At the r²SCAN level, Ga2HgS2Se2 (space group C2) (+1.5% shear strain between [100] and [010]) shows an energy relative to the unstrained cell of 0.531 meV/atom and a shear stress of 0.462 GPa.